* α-Al2O3, complex formed by a H interstitial defect and Ca replacing Al (H(i)–Ca(Al)), charge +1, spin 1/2, about C1 symmetry, nucleus: Al with 6 O at 1.79 to 2.24 Å, 2.24 Å from the atom with the most spin: r2SCAN on HSE06 geometries quadrupole coupling eQVzz/h of ²⁷Al -7.58 MHz, net spin on the atom (in its Voronoi cell) -0.005 electrons
* wurtzite AlN [P63mc], Hf on Al's site next to interstitial H, charge +1, spin 1/2, about Cs symmetry, nucleus: Al with 4 N at 1.88 to 1.90 Å, 3.63 Å from the atom with the most spin: PBEsol on HSE06 geometries (remark: this charge is never the stable one; the sign means little, as η is near 1) quadrupole coupling eQVzz/h of ²⁷Al 1.62 MHz